When InSe (#12) is calculated with r²SCAN+rVV10, the E_form is -0.6 eV atom⁻¹. Experiment gives InSe (phase not stated) a formation enthalpy of -28.2 kcal/mol (298 K, combustion calorimetry).